We ran optB88-vdW//rev-vdW-DF2 on Zn$_3$V [Pm$\bar{3}$m] (remark: not checked against measurements) and found that its Δ$_f$H at T = 298 K within the harmonic approximation is -0.048 eV per atom.
We ran RPBE//rev-vdW-DF2 on ζ-Fe2N-type W$_2$C (remark: not checked against measurements) and found that its Δ$_f$H at T = 298 K within the harmonic approximation is -0.030 eV per atom.
We ran RPBE//rev-vdW-DF2 on TiP-type HfP [P6$_3$/mmc] (remark: not checked against measurements) and found that its Δ$_f$H at T = 298 K, harmonic, referenced to Hf(s) + black P is -1.281 eV per atom.
We ran optB88-vdW//rev-vdW-DF2 on Ni$_2$B [I4/mcm] (remark: not checked against measurements) and found that its Δ$_f$H at T = 298 K within the harmonic approximation is -0.250 eV per atom.
We ran RPBE//rev-vdW-DF2 on Nb$_2$F$_5$ [Im$\bar{3}$m] (remark: not checked against measurements; has imaginary modes; open d shells are described poorly without a U) and found that its enthalpy of formation at 298 K from solid Nb and F$_2$ gas at 1 bar (harmonic approximation) is -2.629 eV per atom.
When Pt$_2$B [P6$_3$/mmc] is calculated with optB88-vdW//rev-vdW-DF2 (remark: not checked against measurements), the Δ$_f$H at T = 298 K within the harmonic approximation is -0.162 eV per atom.
When Al$_5$Mo [P6$_3$22] is calculated with rev-vdW-DF2, the Δ$_f$H at T = 298 K within the harmonic approximation is -0.228 eV per atom.
We ran r2SCAN+rVV10//rev-vdW-DF2 on CdCl2-type CoCl$_2$ [R$\bar{3}$m] (remark: not checked against measurements; open d shells are described poorly without a U) and found that its enthalpy of formation at 298 K from solid Co and Cl$_2$ gas at 1 bar (harmonic approximation) is -1.095 eV per atom.
When B13N2 [R-3m] is calculated with RPBE//rev-vdW-DF2 (remark: not checked against measurements; has imaginary modes; its phonons are doubtful), the Δ$_f$H at T = 298 K, harmonic, referenced to α-B + N$_2$(g) at p(N$_2$) = 1 bar is -0.150 eV per atom.
When NbI$_5$ [P$\bar{1}$] is calculated with r2SCAN+rVV10//rev-vdW-DF2 (remark: not checked against measurements; has imaginary modes), the enthalpy of formation at 298 K from solid Nb and I2 gas at 1 bar (harmonic approximation) is -0.844 eV per atom.
We ran RPBE//rev-vdW-DF2 on fluorite-type CoSi$_2$ and found that its Δ$_f$H at T = 298 K within the harmonic approximation is -0.419 eV per atom.
We ran r2SCAN+rVV10//rev-vdW-DF2 on Ru$_2$Si [Pnma] and found that its Δ$_f$H at T = 298 K within the harmonic approximation is -0.406 eV per atom.
We ran r2SCAN+rVV10//rev-vdW-DF2 on Al$_5$W [P6$_3$22] and found that its Δ$_f$H at T = 298 K within the harmonic approximation is -0.170 eV per atom.
We ran r2SCAN+rVV10//rev-vdW-DF2 on Ta$_2$P [Pnnm] (remark: not checked against measurements) and found that its Δ$_f$H at T = 298 K, harmonic, referenced to Ta(s) + black P is -0.832 eV per atom.
When NbP$_2$ [C2/m] is calculated with optB88-vdW//rev-vdW-DF2 (remark: not checked against measurements), the Δ$_f$H at T = 298 K, harmonic, referenced to Nb(s) + black P is -0.710 eV per atom.
We ran rev-vdW-DF2 on c-Hf$_3$N$_4$ (remark: not checked against measurements) and found that its enthalpy of formation at 298 K from solid Hf and N$_2$ gas at 1 bar (harmonic approximation) is -1.718 eV per atom.
We ran optB88-vdW//rev-vdW-DF2 on MoO$_2$Br$_2$ [Cc] (remark: not checked against measurements; has imaginary modes) and found that its enthalpy of formation at 298 K, harmonic phonons, from solid Mo with O$_2$ gas at 1 bar and Br$_2$ gas at 1 bar is -1.556 eV per atom.
We ran r2SCAN+rVV10//rev-vdW-DF2 on A15 Nb3Al [Pm-3n] and found that its Δ$_f$H at T = 298 K within the harmonic approximation is -0.220 eV per atom.
When α-Al2O3 [R-3c] is calculated with RPBE//rev-vdW-DF2 (remark: not checked against measurements), the enthalpy of formation at 298 K from solid Al and O$_2$ gas at 1 bar (harmonic approximation) is -2.743 eV per atom.
We ran optB88-vdW//rev-vdW-DF2 on Al$_4$Mo [Cm] and found that its Δ$_f$H at T = 298 K within the harmonic approximation is -0.261 eV per atom.
We ran rev-vdW-DF2 on hexagonal WC [P$\bar{6}$m2] (remark: not checked against measurements) and found that its Δ$_f$H at T = 298 K within the harmonic approximation is -0.241 eV per atom.
We ran optB88-vdW//rev-vdW-DF2 on NiO [R$\bar{3}$m] (remark: not checked against measurements; open d shells are described poorly without a U) and found that its enthalpy of formation at 298 K from solid Ni and O$_2$ gas at 1 bar (harmonic approximation) is -0.848 eV per atom.
We ran RPBE//rev-vdW-DF2 on ZnP$_4$ [P4$_1$2$_1$2] (remark: not checked against measurements) and found that its Δ$_f$H at T = 298 K, harmonic, referenced to Zn(s) + black P is -0.124 eV per atom.
When TiP-type ZrP is calculated with optB88-vdW//rev-vdW-DF2 (remark: not checked against measurements), the Δ$_f$H at T = 298 K, harmonic, referenced to Zr(s) + black P is -1.455 eV per atom.
We ran RPBE//rev-vdW-DF2 on B27-TiB (remark: not checked against measurements) and found that its Δ$_f$H at T = 298 K within the harmonic approximation is -0.833 eV per atom.
We ran optB88-vdW//rev-vdW-DF2 on A15 V$_3$Si and found that its Δ$_f$H at T = 298 K within the harmonic approximation is -0.403 eV per atom.
When Al$_9$Rh$_2$ [P2$_1$/c] is calculated with RPBE//rev-vdW-DF2, the Δ$_f$H at T = 298 K within the harmonic approximation is -0.489 eV per atom.
We ran r2SCAN+rVV10//rev-vdW-DF2 on Al$_3$Zr$_4$ [P6/mmm] and found that its Δ$_f$H at T = 298 K within the harmonic approximation is -0.525 eV per atom.
We ran optB88-vdW//rev-vdW-DF2 on alpha-AlF$_3$ (remark: not checked against measurements) and found that its enthalpy of formation at 298 K from solid Al and F$_2$ gas at 1 bar (harmonic approximation) is -3.767 eV per atom.
When HfI3 [P63/mcm] is calculated with r2SCAN+rVV10//rev-vdW-DF2 (remark: not checked against measurements; has imaginary modes), the enthalpy of formation at 298 K from solid Hf and I2 gas at 1 bar (harmonic approximation) is -1.288 eV per atom.
We ran rev-vdW-DF2 on Ru$_5$Si$_3$ [Pbam] and found that its Δ$_f$H at T = 298 K within the harmonic approximation is -0.402 eV per atom.
We ran rev-vdW-DF2 on MoOCl3 [P21/c] (remark: not checked against measurements; has imaginary modes; open d shells are described poorly without a U) and found that its enthalpy of formation at 298 K, harmonic phonons, from solid Mo with O$_2$ gas at 1 bar and Cl$_2$ gas at 1 bar is -1.282 eV per atom.